{"compound": "wurtzite AlN", "space_group": "P63mc", "system": "point defect B_Al, uncharged", "method": "DFT (PBEsol)", "shortest B–N interatomic distance [Å]": 1.64, "B–N stretching force constant for the nearest N atom [eV/Å²]": 3.3, "d(B–N) for the 2nd–4th nearest N atoms [Å]": 1.68, "B–N stretching force constant for the 2nd to 4th nearest N atoms [eV/Å²]": 1.0}